gaseous IrCl3Br⁺, singlet, cation of: bromotrichloroiridium by ωB97M-V//ωB97X-D3(BJ) → E(triplet) − E(singlet) 0.45 eV
gaseous Rh(CO)(PF3)⁺, singlet, cation of: carbonyl(trifluorophosphine)rhodium by PBE0-D3(BJ)//ωB97X-D3(BJ) → E(triplet) − E(singlet) 0.31 eV